Computed values

Formula & Space group & System & Method & Result \\
\hline
RuLiRbF6(11-20) & P312, #149 & t_film = 5.3 Å & DFT (r2SCAN) & mean nearest-neighbour distance 1.918 angstrom; shortest interatomic distance d_min 1.689 angstrom \\
In3Sb2(10-10) & P-3m1, #164 & t_film = 12.7 Å & DFT (r2SCAN) & mean nearest-neighbour distance 2.939 angstrom; slab thickness between the outermost nuclei 11.38 angstrom; shortest interatomic distance d_min 2.832 angstrom \\
indium metal(001) & P4_132, #213 & t_film = 6.0 Å & DFT (r2SCAN) & mean nearest-neighbour distance 2.980 angstrom; slab thickness between the outermost nuclei 4.503 angstrom; shortest interatomic distance d_min 2.909 angstrom \\
silicon(IV) oxide(001) & P2_1/c, #14 & t_film = 4.1 Å & DFT (r2SCAN) & mean nearest-neighbour distance 1.626 angstrom; slab thickness between the outermost nuclei 2.341 angstrom; shortest interatomic distance d_min 1.607 angstrom \\
Ti2WSiC4(11-20) & P3m1, #156 & t_film = 4.8 Å & DFT (r2SCAN) & mean nearest-neighbour distance 1.915 angstrom; slab thickness between the outermost nuclei 3.310 angstrom; shortest interatomic distance d_min 1.796 angstrom \\
InPt2Pr2(100) & P4/mbm, #127 & t_film = 3.9 Å & DFT (PBEsol) & mean nearest-neighbour distance 2.647 angstrom; slab thickness between the outermost nuclei 3.195 angstrom; shortest interatomic distance d_min 2.560 angstrom \\
Ag4Au4Pt(110) & I4/mmm, #139 & t_film = 12.1 Å & DFT (r2SCAN) & mean nearest-neighbour distance 2.821 angstrom; slab thickness between the outermost nuclei 10.11 angstrom; shortest interatomic distance d_min 2.802 angstrom \\
Zn2Rh4Sr3 & - & thin film exposing the (001) face, roughly 8 angstroms thick, using the ordered phase's crystallographic axes, outermost rhodium atoms replaced by palladium & DFT (PBEsol) & mean nearest-neighbour distance 2.697 angstrom; out-of-plane distance between the outermost atoms 6.537 angstrom; distance from a substituent to the closest unsubstituted atom of the slab 2.547 angstrom \\
ordered Mg0.5Hg0.5S(100) & Pna2_1, #33 & t_film = 7.1 Å & hybrid DFT (HSE06) & mean nearest-neighbour distance 2.401 angstrom; slab thickness between the outermost nuclei 5.240 angstrom; shortest interatomic distance d_min 2.352 angstrom \\
Cu2Bi2O2SSe & P4mm & sheet, 1 layer & r2SCAN+D3(BJ) & mean nearest-neighbour distance 2.314 angstrom; out-of-plane distance between the outermost atoms 6.853 angstrom; a-axis length 3.923 angstrom \\
YFO orthoferrite(100) & - & t_film = 8.3 Å & DFT (PBEsol) & mean nearest-neighbour distance 1.955 angstrom; slab thickness between the outermost nuclei 7.305 angstrom; shortest interatomic distance d_min 1.833 angstrom \\
wurtzite cadmium(II) telluride(10-10) & - & t_film = 15.8 Å & DFT (r2SCAN) & mean nearest-neighbour distance 2.803 angstrom; slab thickness between the outermost nuclei 13.90 angstrom; shortest interatomic distance d_min 2.719 angstrom \\
Al2Ti6C(111) & Fm-3m, #225 & t_film = 4.7 Å & DFT (PBEsol) & mean nearest-neighbour distance 2.236 angstrom; slab thickness between the outermost nuclei 2.381 angstrom; shortest interatomic distance d_min 2.051 angstrom \\
AlRh2Ta(100) & I4/mmm, #139 & t_film = 10.1 Å & DFT (r2SCAN) & mean nearest-neighbour distance 2.649 angstrom; slab thickness between the outermost nuclei 8.383 angstrom; shortest interatomic distance d_min 2.572 angstrom \\
ordered Hg0.8Zn0.2S(100) & I-4m2, #119 & t_film = 4.1 Å & DFT (PBEsol) & mean nearest-neighbour distance 2.391 angstrom; slab thickness between the outermost nuclei 2.496 angstrom; shortest interatomic distance d_min 2.243 angstrom \\
Ti5Nb2 & C2/c & (001) surface, 5.4 Å film & DFT (r2SCAN) & mean nearest-neighbour distance 2.640 angstrom; shortest interatomic distance d_min 2.598 angstrom \\
MgSr4Ba5(110) & P4/mmm, #123 & t_film = 9.2 Å & DFT (r2SCAN) & mean nearest-neighbour distance 4.156 angstrom; slab thickness between the outermost nuclei 6.608 angstrom; shortest interatomic distance d_min 3.635 angstrom \\
Al2CuNi(110) & P4/mmm, #123 & t_film = 4.1 Å & DFT (r2SCAN) & mean nearest-neighbour distance 2.458 angstrom; slab thickness between the outermost nuclei 2.116 angstrom; shortest interatomic distance d_min 2.427 angstrom \\
Pb4O2SBr2 & C2/m & sheet, 1 layer & r2SCAN+rVV10 & mean nearest-neighbour distance 2.505 angstrom; out-of-plane distance between the outermost atoms 6.043 angstrom; a-axis length 4.040 angstrom; b lattice parameter 15.52 angstrom \\
GdFeO3-type bismuth manganese trioxide(100) & - & t_film = 11.2 Å & DFT (r2SCAN) & mean nearest-neighbour distance 1.994 angstrom; slab thickness between the outermost nuclei 10.41 angstrom; shortest interatomic distance d_min 1.829 angstrom \\
SnGeSeTe(010) & R3m, #160 & t_film = 10.4 Å & DFT (PBEsol) & mean nearest-neighbour distance 2.675 angstrom; slab thickness between the outermost nuclei 8.384 angstrom; shortest interatomic distance d_min 2.624 angstrom \\
BaNi2Ge & R-3m & (11-20) surface, 8.2 Å film & DFT (r2SCAN) & mean nearest-neighbour distance 2.527 angstrom; slab thickness between the outermost nuclei 7.319 angstrom; shortest interatomic distance d_min 2.327 angstrom \\
GaNiZr(10-10) & P-62m, #189 & t_film = 17.7 Å & DFT (r2SCAN) & mean nearest-neighbour distance 2.556 angstrom; slab thickness between the outermost nuclei 16.38 angstrom; shortest interatomic distance d_min 2.457 angstrom \\
InSb3STe5 & Cm & sheet, 2 layers & r2SCAN+D3(BJ) & mean nearest-neighbour distance 2.863 angstrom; out-of-plane distance between the outermost atoms 17.33 angstrom; average layer spacing d_avg 10.16 angstrom \\